DFT results

According to HSE12s, a Pb$_{Sb}$ center in La$_{3}$Co$_{3}$Sb (P6$_{3}$/m) (substitution level 1/4) (remark: doubtful: the cell isn't fully relaxed) has a N(E) within ~0.4 eV of E$_{F}$ of 0.633 states/eV per atom, a degree of spin polarisation around E$_{F}$ of 2.49 %, a total magnetization of the cell of 17.28 μ_B and a largest local magnetic moment (spin contribution) of 2.424 μ_B.

At the r2SCAN level, a Sb$_{Ti}$ center in TiS$_{2}$ (I4$_{1}$/amd) (substitution level 1/8) shows a substitution energy of 4.07 eV.